crystal & symmetry & theory & result & experiment \\
\hline
rock-salt BaSe & Fm-3m & DFT (LDA) & direction-averaged hole mass m$_{h}$ (harmonic mean) 0.431 mₑ & - \\
Al1 Ga3 P4 & P$\bar{4}$3m, No. 215 & PET-OMat-S (machine-learned potential) & enthalpy of formation -0.47 eV atom⁻¹ & - \\
fcc Li & - & DFT-PBEsol & D(E) averaged from about 0.2 eV below to about 0.2 eV above E$_{F}$ 0.499 states/eV per atom; mean Fermi speed 7.917 10⁵ m/s; Hill shear modulus 5.67 GPa; isotropic Young's modulus in the Voigt–Reuss–Hill (VRH) scheme 14.97 GPa; elastic stiffness coefficient c$_{11}$ 16.19 GPa; elastic stiffness coefficient c$_{12}$ 12.61 GPa & Li (Im-3m): Young's modulus 12 GPa; Li (bcc, Im-3m): shear modulus 4.23 GPa \\
antiperovskite La$_{3}$AlN & - & RPBE & enthalpy of formation -0.78 eV atom⁻¹ & - \\